First-principles data

* Al-Lu compound Al3Lu (space group #221), Al randomly substituted for Lu, 5.8 per 100 lattice sites, or 23% of the Lu sites: PBEsol typical distance from Lu to the nearest Lu 4.10 Å, typical distance from Lu to the nearest Al 2.91 Å, typical distance from Al to the nearest Al 2.86 Å
* benzotriazole adsorbed on W(110), with half a layer of O in threefold hollows (2×1), coverage 0.88 per nm², intact: vdW-DF2 (remark: not checked against measurements) adsorption energy (negative if bound) -1.37 eV
* amorphous InGaZnO4 of low density (5.24 g/cm³), O atom (bonded to 2 In and 2 Zn at 1.95 to 2.21 Å), defect-free, quenched sample 4: r²SCAN with semicore states (remark: such values missed their lab check; a learned potential made the glass) quadrupole coupling C_Q of ¹⁷O -2.10 MHz
* gaseous BBrI2, name: bromodiiodoborane: PBE0-D3(BJ)//ωB97X-D3(BJ) vertical ionization energy 9.20 eV